TaIn3 [Fm-3m, cubic] by revPBE (remark: doubtful: it includes the strain energy of another functional's geometry) → energy of mixing from Ta and In in the Im-3m structure 706.9 meV/atom